First-principles data

molybdenum oxide Mo4O11 (space group Pnma, No. 62) by r2SCAN+U → mass per unit volume 4.02 g/cm^3, electronic DOS g(EF) 0.18 per eV per atom
SrP2O3N2 (space group Pmn21) by DFT (PBE) → mass per unit volume 3.32 g/cm^3, energy relative to the most stable decomposition products 20 meV atom⁻¹, cohesive energy 5.37 eV/atom
sodium silver lutetium fluoride NaAgLuF5 (space group Pm, No. 6) by r2SCAN meta-GGA → mass per unit volume 6.16 g/cm^3, cohesive energy 4.77 eV/atom
ordered TlBr0.25Cl0.75 (space group Im-3m, No. 229) by r2SCAN+rVV10 → mass per unit volume 7.39 g/cm^3, energy relative to the most stable decomposition products 6 meV atom⁻¹, cohesive energy 3.00 eV/atom
sodium barium gallium hydride NaBaGaH6 (space group F-43m, No. 216) by r2SCAN meta-GGA → mass per unit volume 3.47 g/cm^3, energy relative to the most stable decomposition products 55 meV atom⁻¹, cohesive energy 2.49 eV/atom
Si2(CN2)N2 (space group Aea2, No. 41) by r2SCAN+rVV10 → mass per unit volume 2.25 g/cm^3, energy relative to the most stable decomposition products 101 meV atom⁻¹, cohesive energy 6.02 eV/atom
CsBa2Fe2F11 (space group I4/mmm) by r2SCAN+U → mass per unit volume 4.33 g/cm^3, energy relative to the most stable decomposition products -6 meV atom⁻¹
LaGeO2N (space group C2/c, No. 15), non-spin-polarized by DFT (PBE) → mass per unit volume 5.61 g/cm^3, cohesive energy 5.82 eV/atom
potassium lithium iron sulfide K3Li4Fe2S6 (space group C2/m, No. 12) by r2SCAN meta-GGA → mass per unit volume 2.38 g/cm^3, energy relative to the most stable decomposition products -8 meV atom⁻¹, cohesive energy 3.68 eV/atom
LiZrCo4 (space group F-43m) by DFT (PBE) → mass per unit volume 7.10 g/cm^3, energy relative to the most stable decomposition products 26 meV atom⁻¹, cohesive energy 4.81 eV/atom, electronic DOS g(EF) 1.44 per eV per atom
V2WO6 (space group P42/mnm) by DFT (PBE) → mass per unit volume 6.68 g/cm^3, energy relative to the most stable decomposition products 7 meV atom⁻¹, cohesive energy 6.45 eV/atom, electronic DOS g(EF) 0.29 per eV per atom [experiment: density = 6560 kg/m³]
K6(CO3)2(O2) (space group C2, No. 5), non-spin-polarized by r2SCAN meta-GGA → mass per unit volume 2.32 g/cm^3, cohesive energy 4.36 eV/atom
Sc2Rh9Zn9 (space group C2/m) by r2SCAN meta-GGA → mass per unit volume 9.57 g/cm^3, energy relative to the most stable decomposition products 1 meV atom⁻¹, cohesive energy 4.10 eV/atom, electronic DOS g(EF) 0.34 per eV per atom
barium lanthanum oxide BaLa2O4 (space group Cc, No. 9) by r2SCAN+rVV10 → mass per unit volume 6.58 g/cm^3, energy relative to the most stable decomposition products 68 meV atom⁻¹, cohesive energy 6.58 eV/atom
Ni7Ga9 intermetallic (space group R3, No. 146) by DFT (PBE) → mass per unit volume 8.14 g/cm^3, energy relative to the most stable decomposition products 84 meV atom⁻¹, cohesive energy 3.88 eV/atom, electronic DOS g(EF) 0.36 per eV per atom
Ag2B3AsS8 (space group P-4, No. 81) by r2SCAN meta-GGA → mass per unit volume 3.77 g/cm^3, cohesive energy 3.87 eV/atom
manganese chromium oxide Mn3CrO6 (space group C2/m, No. 12) by r2SCAN+U → mass per unit volume 4.73 g/cm^3, energy relative to the most stable decomposition products 107 meV atom⁻¹
barium manganese uranium oxide Ba2MnUO6 (space group Fm-3m, No. 225) by r2SCAN+U → mass per unit volume 7.22 g/cm^3, energy relative to the most stable decomposition products -35 meV atom⁻¹
rubidium silver antimonide RbAg6Sb3 (space group Cm, No. 8) by DFT (PBEsol) → mass per unit volume 6.91 g/cm^3, electronic DOS g(EF) 0.31 per eV per atom
lithium nickel arsenide LiNiAs (space group P63/mmc, No. 194) by r2SCAN meta-GGA → mass per unit volume 6.04 g/cm^3, energy relative to the most stable decomposition products 117 meV atom⁻¹, cohesive energy 3.50 eV/atom, electronic DOS g(EF) 0.42 per eV per atom
cesium indium fluoride CsInF3 (space group Fm-3m, No. 225) by r2SCAN meta-GGA → mass per unit volume 4.88 g/cm^3, energy relative to the most stable decomposition products 43 meV atom⁻¹, cohesive energy 3.87 eV/atom
B2 TiZn by DFT (PBE) → mass per unit volume 6.05 g/cm^3, energy relative to the most stable decomposition products -15 meV atom⁻¹, cohesive energy 3.39 eV/atom, electronic DOS g(EF) 0.25 per eV per atom
barium scandium gallium telluride Ba2ScGaTe5 (space group Cmc21, No. 36) by r2SCAN+rVV10 → mass per unit volume 5.54 g/cm^3, energy relative to the most stable decomposition products 6 meV atom⁻¹, cohesive energy 4.16 eV/atom
Bi3SBr7 (space group P3m1, No. 156) by r2SCAN+D4 → mass per unit volume 5.41 g/cm^3, energy relative to the most stable decomposition products 14 meV atom⁻¹
Mn(BF4)F (space group P-1) by r2SCAN+U → mass per unit volume 3.07 g/cm^3
lutetium palladium telluride Lu7Pd2Te2 (space group Imm2, No. 44) by DFT (PBE) → mass per unit volume 9.90 g/cm^3, energy relative to the most stable decomposition products -15 meV atom⁻¹, cohesive energy 4.57 eV/atom, electronic DOS g(EF) 0.83 per eV per atom
NbReB (space group Pmma) by r2SCAN meta-GGA → mass per unit volume 12.81 g/cm^3, energy relative to the most stable decomposition products 21 meV atom⁻¹, cohesive energy 7.31 eV/atom, electronic DOS g(EF) 0.38 per eV per atom
cesium gadolinium oxide CsGdO2 (space group R-3m, No. 166) by r2SCAN meta-GGA → mass per unit volume 6.99 g/cm^3, energy relative to the most stable decomposition products -45 meV atom⁻¹, cohesive energy 5.40 eV/atom
dimorphite (As4S3) by r2SCAN+D4 → mass per unit volume 3.49 g/cm^3, energy relative to the most stable decomposition products 13 meV atom⁻¹ [experiment: density = 3.57 g/cm³ (α-dimorphite, X-ray density, X-ray diffraction)]
Cs2OsO4Cl2 (space group R3m, No. 160) by r2SCAN+rVV10 → mass per unit volume 3.81 g/cm^3, energy relative to the most stable decomposition products 45 meV atom⁻¹, cohesive energy 4.25 eV/atom
silver strontium fluoride AgSrF4 (space group I4/mcm, No. 140) by DFT (PBE) → mass per unit volume 4.65 g/cm^3, energy relative to the most stable decomposition products -6 meV atom⁻¹, cohesive energy 4.01 eV/atom
CoFeSiO4 (space group Cmc21, No. 36) by r2SCAN+U → mass per unit volume 4.78 g/cm^3, energy relative to the most stable decomposition products 44 meV atom⁻¹